Simulation summary

HfZrO4 (Pc, No. 7), La_Hf–H_i center, polar orthorhombic phase, Hf and Zr in alternate (001) planes, charge +1, spin 1/2, about C1 symmetry, nucleus: Zr with 7 O at 2.02 to 2.30 Å, 4.01 Å from the atom with the most spin by PBEsol on HSE06 geometries (remark: a lower, rearranged state exists) -> quadrupolar coupling constant of ⁹¹Zr 24.8 MHz, integrated spin magnetization in the atom's Voronoi volume 0.009 electrons
monoclinic ZrO2, Ge_Zr–F_i center, charge 0, spin 1/2, about C1 symmetry, nucleus: Zr with 8 O at 2.05 to 2.38 Å, 2.23 Å from the atom with the most spin by hybrid DFT (HSE06) (remark: a lower, rearranged state exists) -> quadrupolar coupling constant of ⁹¹Zr 26.8 MHz, EFG asymmetry (Vxx − Vyy)/Vzz 0.76, integrated spin magnetization in the atom's Voronoi volume -0.015 electrons, s contribution to the site's PAW-sphere spin magnetisation -0.003 electrons, p-orbital spin population in the atom's PAW sphere -0.001 electrons, integrated d spin density inside the atomic PAW sphere -0.011 electrons
alpha-Al2O3, Ge_Al–Zr_Al center, charge -1, spin 1/2, about C3 symmetry, nucleus: Zr with 6 O at 2.01 to 2.18 Å, part of the defect, 2.68 Å from the atom with the most spin by hybrid DFT (HSE06) -> quadrupolar coupling constant of ⁹¹Zr -10.1 MHz, EFG asymmetry (Vxx − Vyy)/Vzz 0.00, integrated spin magnetization in the atom's Voronoi volume 0.191 electrons, s contribution to the site's PAW-sphere spin magnetisation 0.023 electrons, p-orbital spin population in the atom's PAW sphere 0.002 electrons, integrated d spin density inside the atomic PAW sphere 0.139 electrons